Calculated properties

MnPd5 [Cmmm]; HSE06 hybrid DFT; lowest optical phonon frequency at Γ (imaginary shown as negative): 119.7 cm⁻¹
ZnFe$_{2}$NiN [P4/mmm]; r2SCAN meta-GGA; lowest optical phonon frequency at Γ (imaginary shown as negative): 112.5 cm⁻¹
MoTa$_{4}$ [C2/m]; DFT (PBEsol); lowest optical phonon frequency at Γ (imaginary shown as negative): 88.18 cm⁻¹; electron-phonon interaction constant lambda: 0.687; average distance an electron travels between collisions at 300 K: 4.590 nm
Rh$_{3}$Ti [Pm$\bar{3}$m], [001] axis strained by +3%, remaining dimensions unchanged; DFT (PBEsol); lowest optical phonon frequency at Γ (imaginary shown as negative): 155.3 cm⁻¹